First-principles data

[hybrid DFT (HSE06)] C (space group Fd-3m), interstitial W, neutral (remark: from a small supercell, whose images affect the defect strongly): distance from W to C (the nearest C) = 1.75 Å, stretching force constant between W and C (the nearest C) = 51.7 eV/Å², distance from W to C (the 2nd to 4th nearest C) = 1.84 Å, stretching force constant between W and C (the 2nd to 4th nearest C) = 41.0 eV/Å², distance from W to C (the 5th nearest C) = 1.97 Å, stretching force constant between W and C (the 5th nearest C) = 23.0 eV/Å²